Calculated properties

According to PBEsol, hexagonal MgCeCu₂ (P6₃/mmc, No. 194) has an atomic volume of 18.6 Å3/atom.
According to r2SCAN, a neutral rhodium antisite on the silicon site (9-fold site) in hexagonal HfRh₆Si₄ (P-6m2, No. 187) (33-atom simulation cell) has an average outward movement of the atoms coordinating the defect site of 0.054 Å and a maximum displacement of a host atom from its unrelaxed position of 0.086 Å.